Simulation summary

| Formula | System | Theory | Remark | Result |
|---|---|---|---|---|
| bare RuAl(110) surface | surface Ru atom (bonded to 6 Al and 4 Ru, and to O of the adsorbate; 0.2 Å above the adsorbate-free surface's top heavy atom; one of 2 alike) beside intact adsorbed O2, surface coverage 1.00 nm⁻² | r²SCAN ΔSCF on r²SCAN+rVV10 geometries | its lab check passed, but had no case like this; its calibration, in a metal, may not carry over; at best metastable, as a reacted form is lower | Ru 3d5/2 XPS peak position on a Fermi-referenced binding-energy scale calibrated with one measured line 279.29 eV |
| clean (0001) surface of ruthenium | surface Ru atom (bonded to 9 Ru, and to N and Mo of the adsorbate; 0.2 Å above the adsorbate-free surface's top heavy atom; one of 3 alike) beside intact adsorbed Mo(NMe2)4, surface coverage 0.99 nm⁻² | PBEsol ΔSCF on r²SCAN+rVV10 geometries | its lab check passed, but had no case like this | Ru 3d5/2 XPS peak position on a Fermi-referenced binding-energy scale calibrated with one measured line 279.98 eV; Ru 3d5/2 relative binding energy (substrate line set to zero) -0.01 eV |